Crystal, Symmetry, System, Functional, Remark, Result
Ag1 B2 Ba2 O6, No. 12, "C_{B}, 1 in every 6 substituted", r²SCAN+SOC, "doubtful: the average over energy may be far from the value at the Fermi level itself, and can even change the other way", density of states within about 0.4 eV of the Fermi level 0.119 states/eV per atom
Fe1 Ga3 Sc3 Sn2, No. 189, -, PET-OMat-S (machine-learned potential), without LO-TO splitting, highest zone-center phonon frequency 242 cm⁻¹
Pd3 Zr1, No. 139, "(100) surface plane, 4.0 Å thick", r²SCAN+rVV10, doubtful: it includes the strain energy of another functional's geometry, surface energy 2.26 J/m²
Al5 Rh6 Ti1, No. 65, "(010) surface plane, 19.0 Å thick", mBEEF, -, computed band gap 0.00 eV
Sc2AlN, P63/mmc, "In substituting for Al, 1 in 8", r²SCAN+SOC, -, substitution energy -0.34 eV
Co2 Fe1 Ni1, No. 123, "Ga_{Fe}, 1 in every 8 substituted", PBEsol+DMFT, -, largest lasting moment of a d shell in the paramagnet 2.084 μB; largest instantaneous moment of a d shell 2.499 μB
Fe4 Ru1 Ti5, No. 123, -, r2SCAN, without LO-TO splitting, highest zone-center phonon frequency 394 cm⁻¹
In1 Pd6 W1, No. 123, -, r²SCAN-L, -, density of states within about 0.4 eV of the Fermi level 0.684 states/eV per atom
Mn3 Na1 O6, No. 12, "S_{O} (site 1 of 2), 1 in every 18 substituted", r²SCAN+rVV10, -, net spin moment of the cell 24 μB; largest spin moment on one atom 2.495 μB
C3 Si1 Ti1 W1, No. 156, -, PBEsol+DMFT, -, largest lasting moment of a d shell in the paramagnet 0.096 μB; largest instantaneous moment of a d shell 1.468 μB; mass enhancement of the quasiparticles 1.045
Cd3 Gd1, No. 194, -, PET-OMat-S (machine-learned potential), -, volume 24.6 Å³ per atom
As1 Ir1 Zr1, No. 157, -, LDA, "doubtful: the average over energy may be far from the value at the Fermi level itself, and can even change the other way", density of states within about 0.4 eV of the Fermi level 0.622 states/eV per atom
Sn2Pt2S3Se5, P3m1, "neutral Pt vacancy (next to 6 Se), 48-atom cell, from the pure elements", vdW-DF-cx, doubtful: it includes the strain energy of another functional's geometry, formation energy 3.26 eV
Ac2 S2 Te1, No. 164, "(11-20) surface plane, 4.8 Å thick", HISS, -, electron affinity 2.32 eV
Fe1 Ga1 Mn2, No. 225, "(110) surface plane, 4.1 Å thick", HSE06, -, density of states within about 0.2 eV of the Fermi level 0.317 states/eV per atom; spin polarisation near the Fermi level 18.04 %; largest spin moment on one atom 3.870 μB
Mo1 Nb4 Ni1, No. 123, -, r2SCAN, -, computed band gap 0.00 eV
Ca2 Mg1 P3 Pt7, No. 119, "neutral Mg_{i}, simulation box of 26 atoms", PBEsol, -, density of states within about 0.4 eV of the Fermi level 0.314 states/eV per atom
CuInTeS, P1, -, PET-OMat-S+D3(BJ) (machine-learned potential), -, shear modulus (Hill average) 19.85 GPa; Young's modulus (Hill average) 53.41 GPa; highest zone-centre vibration of the computed cell 316.3 cm⁻¹; Poisson's ratio (Hill average) 0.345; longitudinal speed of sound in a polycrystal 3.868 km/s; transverse speed of sound in a polycrystal 1.879 km/s
Ca1 Li1 Sb1, No. 62, "(001) surface plane, 8.2 Å thick", PBEsol, -, ionization potential 2.94 eV
Ba1 Eu1 O5 Ti2, No. 107, -, HSEsol, -, density of states within about 0.4 eV of the Fermi level 0.198 states/eV per atom; spin polarisation near the Fermi level 30.60 %; largest spin moment on one atom 6.883 μB
Al1 Fe1 Ni1 Ti1, No. 216, "neutral Fe_{Ti}, 32-atom supercell, referenced to the pure elements", r²SCAN+rVV10, -, formation energy 1.01 eV
As2 Ba1 P1, No. 12, "(001) surface plane, 13.5 Å thick", PBEsol, -, ionization potential 3.66 eV
Al4 Ga2 N3 P3, No. 8, -, DD-RSH-CAM, -, computed widest gap near the Fermi level 1.143 eV; computed gap between filled and empty levels 1.143 eV
In1 Ni6 Sb1, No. 123, -, PBEsol+DMFT, -, largest lasting moment of a d shell in the paramagnet 0.141 μB; largest instantaneous moment of a d shell 0.999 μB
O3 Pb2, No. 62, "(001) surface plane, 8.8 Å thick", HSE06, -, computed smallest direct gap 1.876 eV
WMoS3Se, P2/m, "sheet, 2 layers", r²SCAN+D3(BJ), doubtful, mean electron effective mass 0.47 electron masses
ordered GeSe0.5Te0.5, No. 8, "(010) surface plane, 8.1 Å thick", LAK, -, ionization potential 4.92 eV
N2 O1 Zr2, No. 12, "neutral Vac_{Zr} (5-fold site), simulation box of 30 atoms", PBEsol, -, net spin moment of the cell 2 μB; largest spin moment on one atom 0.354 μB
Pb2SO4F2, C2/c, "(001) surface, 4.1 Å film", HSE06, -, ionization potential 7.35 eV
Hf1 Ru1 Sc4, No. 123, -, PET-OMAD-S (machine-learned potential), -, volume 21.1 Å³ per atom
Ir1 Na1 O6 Pb2, No. 146, -, r²SCAN+SOC, -, density of states within about 0.4 eV of the Fermi level 0.352 states/eV per atom
La2 Ni1 Y1, No. 62, "(110) surface plane, 8.6 Å thick", HISS, -, work function 2.89 eV